Calculated properties

| compound | functional | remark | result |
|---|---|---|---|
| amorphous Te0.61Si0.22In0.17 | r2SCAN with HSE06's shift | a learned potential made the glass | n(1550 nm) 3.044 |
| amorphous La0.55Al0.17Ta0.17Ti0.11O1.72 | r2SCAN | a learned potential made the glass | static dielectric constant ε0 21.0 |
| amorphous Se0.66As0.24Ge0.05S0.05 | r2SCAN | a learned potential made the glass | static dielectric constant ε0 9.75 |
| amorphous Si-C (43 at.% C, balance Si, mass density 2.411 g cm⁻³) | r2SCAN+rVV10 | a learned potential made the glass | tensile modulus 182 GPa; mean bond length ⟨d⟩ 1.992 angstrom; formation energy E_f 0.301 eV per atom; calculated pressure -7.2 GPa |
| amorphous Si73B27 oxynitride with 53% N | r2SCAN with HSE06's shift | a learned potential made the glass | computed Eg (Tauc) 5.24 eV; n(633 nm) 1.747 |
| amorphous Ge0.4Te0.392Se0.138Si0.07 | a learned potential | - | density (d) 4.935 g/cm^3; atomic number density ρ0 32.32 atoms/nm³; mean number of nearest neighbours per atom 3.005 |
| amorphous Si0.42Te0.31Ge0.27 | r2SCAN with HSE06's shift | a learned potential made the glass | n(1550 nm) 4.189 |
| amorphous Si0.6Na0.33B0.07O1.47 | r2SCAN | a learned potential made the glass | static dielectric constant ε0 5.38 |
| amorphous Mg52Si38Ta10 oxynitride with 10% N | r2SCAN | a learned potential made the glass | energy of formation -2.733 eV per atom |
| amorphous Si75Mg25 oxynitride with 46% N | r2SCAN+rVV10 | a learned potential made the glass | mass per unit volume 2.847 g/cm^3; tensile modulus 156 GPa; average cation coordination number 4.16; mean bond length ⟨d⟩ 1.799 angstrom; formation energy E_f -2.05 eV per atom |
| amorphous Si0.85Mg0.15O1.85 | r2SCAN with HSE06's shift | a learned potential made the glass | computed Eg (Tauc) 6.90 eV; n(633 nm) 1.486 |
| amorphous Te0.4Se0.37Sb0.23 | a learned potential | - | density (d) 5.494 g/cm^3; atomic number density ρ0 30.55 atoms/nm³; mean number of nearest neighbours per atom 2.626 |
| amorphous La0.72Y0.28Ox | r2SCAN+rVV10 | a learned potential made the glass | mass per unit volume 5.799 g/cm^3; tensile modulus 75.0 GPa; average cation coordination number 6.00; mean bond length ⟨d⟩ 2.390 angstrom; formation energy E_f -3.68 eV per atom |
| amorphous Si0.91O0.09 (mass density 2.405 g cm⁻³) | r2SCAN+rVV10 | a learned potential made the glass | tensile modulus 118 GPa; mean bond length ⟨d⟩ 2.276 angstrom; formation energy E_f -0.122 eV per atom; calculated pressure 2.2 GPa |
| amorphous Zn48Sn33W19 oxide | r2SCAN | a learned potential made the glass | static dielectric constant ε0 15.1 |
| amorphous Zr0.48Ta0.42Hf0.1O2.21 | r2SCAN | a learned potential made the glass | static dielectric constant ε0 23.4 |
| amorphous Ta0.35Hf0.3Si0.29Nb0.06O2.21 | r2SCAN | a learned potential made the glass | static dielectric constant ε0 12.8 |
| amorphous Se0.59Sb0.41 | r2SCAN | a learned potential made the glass | static dielectric constant ε0 28.8 |
| amorphous Al0.62Y0.38Ox | r2SCAN with HSE06's shift | a learned potential made the glass | computed Eg (Tauc) 5.62 eV; n(633 nm) 1.803 |
| amorphous Zr0.66Ge0.25Pb0.09O1.91 | r2SCAN+rVV10 | a learned potential made the glass | mass per unit volume 5.481 g/cm^3; tensile modulus 105 GPa; average cation coordination number 5.95; mean bond length ⟨d⟩ 2.113 angstrom; formation energy E_f -3.02 eV per atom |
| amorphous Se0.58Sb0.22Ge0.1Sn0.1 | r2SCAN+rVV10 | a learned potential made the glass | mass per unit volume 5.115 g/cm^3; tensile modulus 20.9 GPa; mean number of nearest neighbours 2.70; mean bond length ⟨d⟩ 2.616 angstrom; formation energy E_f -0.232 eV per atom |
| amorphous Hf56Ti23Si21 oxide | r2SCAN | a learned potential made the glass | static dielectric constant ε0 15.9 |
| amorphous Si56Mg32Al12 oxide | r2SCAN with HSE06's shift | a learned potential made the glass | computed Eg (Tauc) 6.00 eV; n(633 nm) 1.566 |
| amorphous SnInOx (Sn:In = 61:39) | r2SCAN+rVV10 | a learned potential made the glass | mass per unit volume 6.764 g/cm^3; tensile modulus 122 GPa; average cation coordination number 5.83; mean bond length ⟨d⟩ 2.102 angstrom; formation energy E_f -1.77 eV per atom |
| amorphous Si72H28 at 2.260 g/cm³ | r2SCAN with HSE06's shift | a learned potential made the glass; this method failed a lab check: refractive index | n(633 nm) 3.943 |
| amorphous Hf0.51Y0.35La0.14O1.75 | r2SCAN | a learned potential made the glass | static dielectric constant ε0 18.7 |
| amorphous Zr0.51Y0.49 | r2SCAN | a learned potential made the glass | mass per unit volume 5.360 g/cm^3; mean number of nearest neighbours 12.0; mean bond length ⟨d⟩ 3.381 angstrom; formation energy E_f 0.173 eV per atom |
| amorphous Fe0.73Si0.17B0.1 | r2SCAN | a learned potential made the glass | mass per unit volume 6.892 g/cm^3; mean number of nearest neighbours 12.1; mean bond length ⟨d⟩ 2.514 angstrom; formation energy E_f -0.0388 eV per atom |
| amorphous Te0.53Ge0.27Si0.2 | r2SCAN+rVV10 | a learned potential made the glass | mass per unit volume 4.829 g/cm^3; tensile modulus 26.7 GPa; mean number of nearest neighbours 2.92; mean bond length ⟨d⟩ 2.594 angstrom; formation energy E_f 0.0571 eV per atom |
| amorphous Ta0.54Hf0.28Si0.18O2.27 | r2SCAN | a learned potential made the glass | static dielectric constant ε0 13.9 |
| amorphous Al40La38Hf22 oxide | r2SCAN+rVV10 | a learned potential made the glass | mass per unit volume 6.029 g/cm^3; tensile modulus 106 GPa; average cation coordination number 5.80; mean bond length ⟨d⟩ 2.194 angstrom; formation energy E_f -3.56 eV per atom |
| amorphous Se0.474Te0.316Sb0.21 | a learned potential | - | density (d) 5.325 g/cm^3; atomic number density ρ0 31.04 atoms/nm³ |